{"compound": "diamond cubic Si", "space_group": "Fd-3m", "system": "Pt on Si's site, net spin 0 μB at charge 0 and 1 μB at charge -1", "method": "r²SCAN", "remark": "the spin is unsure; such energies were too low in their lab check", "vertical photoionization energy (electron release from charge -1) [eV]": 0.21, "vertical emission energy if radiative (hole capture at charge -1) [eV]": 0.56}
{"compound": "CH3NH2 adsorbed on the Si-terminated (112) surface of tetragonal WSi2", "method": "RPBE//rev-vdW-DF2", "remark": "the same calculation in rev-vdW-DF2 missed its lab check", "adsorption energy (negative if bound) [eV]": -0.75, "formation energy (against CH4(g), NH3(g) and H2(g)) [eV]": 0.41}
{"compound": "AlH2(CH3) adspecies on the Al termination of CuAl2(001) (theta phase)", "method": "detailed balance with unit sticking on rev-vdW-DF2", "remark": "this method missed its lab check on binding energies", "log10 of the desorption rate constant in s⁻¹ (200 °C)": -2.0, "log10 of the desorption rate constant in s⁻¹ (300 °C)": 1.4, "log10 of the desorption rate constant in s⁻¹ (400 °C)": 3.7}
{"compound": "a-Si3N4 with 4.3 NH2/nm² and 4.3 NH/nm²", "system": "(cyclopentadienyl)tris(dimethylamido)hafnium adsorbed on a full inhibitor layer of acetylacetone (enol) (bound by Hacac + NH2* → C5H7O2* + NH3; 3.4 per nm²), cell footprint 1.16 nm²", "method": "optB88-vdW//r2SCAN+rVV10", "remark": "not checked against measurements; one patch of a glass that a learned potential made; the slab has a lower form", "molecular adsorption energy (negative if bound) [eV]": -0.87}
{"compound": "gaseous Si(SiH3)Cl3", "system": "name: trichloro(silyl)silane", "method": "PBE0-D3(BJ)//ωB97X-D3(BJ)", "vertical ionization energy [eV]": 10.39, "adiabatic ionization energy [eV]": 9.58}
{"compound": "SiHCl(a) → SiH(a) + Cl(a) on the Rh(111) facet", "method": "rev-vdW-DF2", "remark": "this method missed its lab check", "activation barrier from the adsorbed reactant [eV]": 0.09}
{"compound": "the aqueous equilibrium [Hf(OH)4(H2O)2] + HSO3⁻ + H⁺ ⇌ [Hf(SO3)(OH)2(H2O)3] + H2O", "system": "ligand, in any protonation state: sulfite", "method": "ωB97M-V/C-PCM//B3LYP-D4 with no outer waters and a literature proton hydration energy", "remark": "not checked against measurements, and ωB97M-V/SMD's mean absolute error on binding constants is 8.1 log units", "log10 of the equilibrium constant at 25 °C": 9.1}
{"compound": "bare MgO(100)", "system": "O atom (bonded to O and 2 Mg of the surface) of adsorbed atomic O, coverage 0.71 per nm²", "method": "r2SCAN ΔSCF on r2SCAN+rVV10 geometries", "remark": "not checked against measurements", "initial-state part of the O 1s shift (relative to O bonded to 2 H in gaseous H2O) [eV]": -0.88}
{"compound": "InSb", "space_group": "F-43m", "system": "slip by 1/2[1-10] on (111), in the shuffle set, under 2% tensile biaxial strain in the plane", "method": "r²SCAN", "remark": "not checked against measurements", "unstable stacking fault energy (also relaxed sideways) [mJ/m²]": 702, "fraction of the slip at the energy's maximum (also relaxed sideways)": 0.5}
{"compound": "unimolecular decomposition of gaseous Cu(PF3)⁺ to PF3⁺ and atomic copper", "method": "ωB97M-V//ωB97X-D3(BJ)", "remark": "not checked against measurements", "dissociation energy at 0 K [eV]": 5.30}
{"compound": "amorphous In-Ga-Zn-O (In:Ga:Zn = 1:4:1)", "system": "In atom (bonded to 6 O at 2.14 to 2.27 Å), quenched sample no. 1, free of defects", "method": "HSE06 on r2SCAN geometries", "remark": "such values missed their lab check, which had only other elements; a learned potential made the glass", "quadrupole coupling C_Q of ¹¹⁵In [MHz]": 98}
{"compound": "gas-phase reaction Al(CH3)3 + Si(OH)(CH3)(OSiH3)2 → Al(OSi(CH3)(OSiH3)2)(CH3)2 + CH4", "system": "second reactant: a molecular model of a silanol beside a methyl; surface modeled: a low-k organosilicate", "method": "transition-state theory with Eckart tunneling on PBE0-D3(BJ)//ωB97X-D3(BJ)", "remark": "not checked against measurements; overstated, as the saddle lies below the reactants", "log10 of the rate constant in cm³ molecule⁻¹ s⁻¹ (100 °C, high-pressure limit)": -11.5, "log10 of the rate constant in cm³ molecule⁻¹ s⁻¹ (200 °C, high-pressure limit)": -12.5, "log10 of the rate constant in cm³ molecule⁻¹ s⁻¹ (300 °C, high-pressure limit)": -13.1, "log10 of the rate constant in cm³ molecule⁻¹ s⁻¹ (400 °C, high-pressure limit)": -13.5}
{"compound": "MFM capacitor at V = 0 (film: Pca21 Hf0.5Zr0.5O2 (001), both electrodes: HfN (111) with Hf termination)", "system": "8-cation-layer ordered-alloy film, NaCl-type HfN coherently strained to it, single domain, atomically abrupt interfaces, cubic fluorite as the polarization reference", "method": "RPBE on r2SCAN+rVV10 geometries", "remark": "the same calculation in HSE06 missed its lab check; the electrode is strained by up to 5.3%; the film became distorted at an interface", "electron barrier (interface that the polarization points away from) [eV]": 0.75, "electron barrier (interface that the polarization points toward) [eV]": 0.46, "hole barrier (interface that the polarization points away from) [eV]": 3.38, "hole barrier (interface that the polarization points toward) [eV]": 3.67}
{"compound": "clean (0001) surface of ruthenium", "system": "reaction HfCp(NMe2)3 → C11H22HfN3* + H* (by C-H scission; HfCp(NMe2)3 = (cyclopentadienyl)tris(dimethylamido)hafnium) at a full inhibitor layer of isopropanol (bound by iPrOH → C3H7O* + ½ H2; 3.8 per nm²), less one molecule per cell,, cell footprint 1.57 nm²", "method": "optB88-vdW//r2SCAN+rVV10", "remark": "not checked against measurements; the inhibitors move aside, over an unknown barrier", "reaction energy (from the separated reactants to the adsorbed products) [eV]": -1.36}
{"compound": "low-density a-InGaZnO4 model with ρ = 5.53 g·cm⁻³", "system": "O atom (bonded to 1 In, 1 Ga and 2 Zn; 2.67 Å from the defect) at interstitial H (charge +1; as a hydroxyl; nearest metals Zn at 2.4 Å, In at 2.6 Å, In at 2.7 Å, Ga at 2.9 Å and In at 3.4 Å)", "method": "LAK on r2SCAN geometries", "remark": "such values missed their lab check; a learned potential made the glass; includes a lasting rearrangement of the glass", "quadrupole coupling C_Q of ¹⁷O [MHz]": 3.43}
{"compound": "hafnium zirconium oxide HfZrO4", "space_group": "Pc, no. 7", "system": "Ge replacing Hf (GeHf), ordered phase of the alloy, minimum-energy defect configuration at each q", "method": "r²SCAN", "remark": "the supercell may bias an open shell's anisotropy; not checked against measurements", "slope of the formation energy with tensile biaxial strain in the (001) plane (charge +1, Fermi level at the valence band top) [meV/%]": 7, "slope of the formation energy with tensile strain under uniaxial stress along [100] (charge +1, Fermi level at the valence band top) [meV/%]": -32}